## Pb$_{2}$ZrNbO$_{6}$ (space group R3m)
LAK results
remark: doubtful: it includes the strain energy of another functional's geometry
relative energy E$_{rel}$ (reference: Fm-3m structure): -7.32 meV/atom

## Al$_{2}$Cu (space group P4/mmm)
MACE-MPA-0 (machine-learned potential) results
relative energy E$_{rel}$ (reference: Fm-3m structure): 161.1 meV/atom

## ZrS2 (space group P63/mmc)
MACE-MPA-0 (machine-learned potential) results
remark: doubtful: it includes the strain energy of another functional's geometry
relative energy E$_{rel}$ (reference: Fm-3m structure): -102.0 meV/atom

## Cu$_{2}$Te (space group C2/c)
PBE results
relative energy E$_{rel}$ (reference: Fm-3m structure): 7.77 meV/atom

## monoclinic BaBiO3 (space group C2/m)
PBE results
relative energy E$_{rel}$ (reference: Fm-3m structure): -29.51 meV/atom

## Ni$_{3}$Pd (space group P6$_{3}$/mmc)
SCAN results
remark: doubtful: it includes the strain energy of another functional's geometry
relative energy E$_{rel}$ (reference: Fm-3m structure): -97.52 meV/atom

## tetragonal K$_{2}$SnCl$_{6}$ (space group P4/mnc)
LDA results
remark: doubtful: it includes the strain energy of another functional's geometry
relative energy E$_{rel}$ (reference: Fm-3m structure): -5.74 meV/atom

## monoclinic Ba$_{2}$BiTaO$_{6}$
revTPSS results
remark: doubtful: it includes the strain energy of another functional's geometry
relative energy E$_{rel}$ (reference: Fm-3m structure): -16.36 meV/atom

## Ba$_{2}$ZrTiO$_{6}$ (space group Fm-3m), R3m symmetry prior to optimization
SevenNet-0 (machine-learned potential) results
relative energy E$_{rel}$ (reference: Fm-3m structure): 0.00 meV/atom

## Ni2In-type Rb$_{2}$S
PBE results
remark: doubtful: it includes the strain energy of another functional's geometry
relative energy E$_{rel}$ (reference: Fm-3m structure): 90.80 meV/atom

## BaSrZr$_{2}$O$_{6}$ (space group P4/mmm)
SevenNet-0+D3(BJ) (machine-learned potential) results
relative energy E$_{rel}$ (reference: Fm-3m structure): -3.51 meV/atom

## Ba2AlTaO6 (space group Fm-3m), started as C2/m
r²SCAN+D3(BJ) results
relative energy E$_{rel}$ (reference: Fm-3m structure): 0.01 meV/atom
Poisson's ratio (Hill): 0.250
isotropic aggregate V$_{P}$: 6.549 km/s
polycrystalline transverse sound velocity: 3.782 km/s
elastic Debye temperature θ$_{D}$: 537.7 K

## Na$_{2}$S (space group P6$_{3}$/mmc)
PBEsol results
remark: doubtful: it includes the strain energy of another functional's geometry
relative energy E$_{rel}$ (reference: Fm-3m structure): 88.36 meV/atom

## ZnPb$_{3}$ (space group P6$_{3}$/mmc)
PBEsol results
remark: doubtful: it includes the strain energy of another functional's geometry
relative energy E$_{rel}$ (reference: Fm-3m structure): -3.12 meV/atom